First-principles data

Within SOGGA, the (010) WP2 surface [#12] (4.7-Å-thick slab) is found to have an E_vac − EF of 4.9 eV.
Within HISS, the (100) surface of V3W2Mo3 [Immm] (6.1 Å film) is found to have a theoretical electronic band gap of 0.0 eV.
Within r2SCAN-L, the (010) surface of Au3GaSn [P21/m] (8.4 Å film) is found to have an E_vac − EF of 4.5 eV.
Within AM05, PtAg4Cu3 [#47] is found to have a D(E) averaged from about 0.4 eV below to about 0.4 eV above EF of 0.288 states/eV per atom.
the (110) RuRh2Co surface [#123] (3.7-Å-thick slab) was studied in PBEsol+SOC, where its magnetic moment equals 0.7 μ_B/atom.
ordered In0.2Al0.8P0.2Sb0.8 [#82] was studied in r²SCAN, where its volume equals 28 Å³ per atom.
A neutral missing Mo atom in TaWMo2 [#123] (pure-element reservoirs, 32-atom supercell) was studied in PBEsol, where its defect formation enthalpy ΔHf equals 3.9 eV.
A Si atom occupying an Al lattice site (next to 6 Al, 2 Ir and 5 Pd) in IrPd3Al4 [#146] (on 1 of 16 sublattice sites) was studied in PBEsol, where its ΔE_sub equals 0.2 eV.
Cs2BeO2 [#12] was studied in LDA, where its theoretical electronic band gap equals 2.2 eV.
the (100) AuCu2Zn surface [#139] (7.5-Å-thick slab) was studied in PBEsol+D3, where its E_vac − EF equals 4.6 eV.
Within HSE06, a (001) film of CaRhSn2 (about 15 Å thick, with Pb for the outermost Sn) is found to have an E_vac − EF of 3.8 eV.
NaLiV2Se3S [C2/m] was studied in PBEsol, where its theoretical electronic band gap equals 0.3 eV.
Mn substituting for Fe (4-fold site) in UFe2P2 [P4/nmm] (25% Mn) was studied in HSE06 (remark: doubtful: the average over energy may be far from the value at the Fermi level itself, and can even change the other way), where its D(E) averaged from about 0.4 eV below to about 0.4 eV above EF equals 0.240 states/eV per atom.
Within LAK, a Cr atom occupying a Mo lattice site (site 3 of 4) in ordered MoS0.5Se1.5 [#25] (on 1 of 8 sublattice sites) (remark: doubtful: it includes the strain energy of another functional's geometry) is found to have a ΔE_sub of 1.6 eV.
Ta substituting for Nb (3-fold site) in Nb2CuCS2 [P3m1] (1 in 8) was studied in PBEsol, where its ΔE_sub equals 0.1 eV.
Within PBEsol, Fe substituting for Pt (next to 12 Pt) in CrPt7 [Fm-3m] (3.57% Fe) is found to have a D(E) averaged from about 0.4 eV below to about 0.4 eV above EF of 1.204 states/eV per atom, a degree of spin polarisation around EF of 27.50 %, a total magnetic moment per cell of 16.8 μ_B and a maximum local spin moment of 3.210 μ_B.
the (101) TiAu2 surface [#139] (12.7-Å-thick slab) was studied in r²SCAN, where its magnetic moment equals 0.2 μ_B/atom.
Within LDA, a neutral missing Hf atom (next to 6 N) in Hf8C3N3S2 [#164] (48-atom host supercell) is found to have a D(E) averaged from about 0.4 eV below to about 0.4 eV above EF of 0.250 states/eV per atom.
Within GW (G0W0@r2SCAN), Ba substituting for Ca in CaV2O5 [P21/m] (1 in 4) (remark: doubtful) is found to have a theoretical maximum bandgap in the neighbourhood of the Fermi energy of 2.545 eV.
A Cd atom occupying a Mg lattice site in Mg2MoPd9 [#123] (on 1 of 8 sublattice sites) was studied in HSE06, where its D(E) averaged from about 0.4 eV below to about 0.4 eV above EF equals 0.445 states/eV per atom.
Within r²SCAN, the (110) CuSnSb2 surface [#122] (4.3-Å-thick slab) is found to have an E_vac − EF of 4.7 eV.
An ultrathin sheet of MnS2 [#186] (1 ML) was studied in MS1, where its magnetic moment equals 1.0 μ_B/atom.
A neutral missing P atom in a sheet of AsP (32-atom host supercell) was studied in PBEsol (remark: doubtful: a missing or small moment may come from starting with too little spin, or none), where its E_vac − EF equals 5.3 eV.
Within HISS, PdPt3Si4 [Pm] is found to have a volume of 15 Å³ per atom.